DFT results

crystal & symmetry & system & functional & remark & surface energy per unit area [J/m2] \\
\hline
hexagonal neptunium tribromide (NpBr$_{3}$) & P6$_{3}$/m & (0001) surface plane, d$_{slab}$ = 8.7 Å & PBEsol+SOC & - & 0.20 \\
rhombohedral Au$_{2}$SnSb & R$\bar{3}$m & (11$\bar{2}$0) surface plane, d$_{slab}$ = 4.1 Å & PET-OMAD-S (machine-learned potential) & - & 0.60 \\
tetragonal ordered YAs$_{0.2}$Sb$_{0.8}$ & I4/mmm & (100) surface plane, d$_{slab}$ = 6.4 Å & HSE12 & doubtful: it includes the strain energy of another functional's geometry & 1.26 \\
Zr3PtN & Cmcm & (110) surface, 9.6 Å film & PET-OMAD-S (machine-learned potential) & - & 1.92 \\
SrCuIn3 & I4mm & (100) surface, 4.5 Å film & r2SCAN meta-GGA & - & 0.79 \\
Sr2YSbO6 & R-3 & (11-20) surface, 5.9 Å film & GGA-PBEsol & - & 1.15 \\
tetragonal Ru$_{4}$CuAl$_{5}$ & P4/mmm & (110) surface plane, d$_{slab}$ = 8.5 Å & GGA-PBEsol & - & 2.28 \\
tetragonal SrCa$_{2}$Ga & P4/mmm & (110) surface plane, d$_{slab}$ = 5.3 Å & r2SCAN meta-GGA & - & 0.49 \\